| crystal | symmetry | functional | remark | ΔHf [eV per atom] | measured |
|---|---|---|---|---|---|
| SrRuRhP2 | I-4m2 | vdW-DF3-opt2 | doubtful: it includes the strain energy of another functional's geometry | -0.97 | - |
| scandium cobalt hydride (ScCoH3) | No. 63 | r2SCAN | - | -0.49 | - |
| bixbyite Sc2O3 | - | r2SCAN | - | -3.87 | formation enthalpy = -1909 kJ/mol (C-type (bcc), 298.15 K) |
| La-Y-Ga-Al compound LaYGa2Al2 | No. 164 | LDA | doubtful: it includes the strain energy of another functional's geometry | -0.62 | - |
| yttrium platinum arsenide (Y2PtAs2) | No. 186 | OFR2 | doubtful: it includes the strain energy of another functional's geometry | -1.43 | - |
| Nb-Cu-Ni-Al compound Nb8CuNi3Al12 | No. 166 | PBEsol | - | -0.48 | - |
| titanium indium antimonide (Ti6InSb2) | No. 189 | PBEsol | - | -0.34 | - |
| Al2S2Se | No. 109 | WC | doubtful: it includes the strain energy of another functional's geometry | -1.00 | - |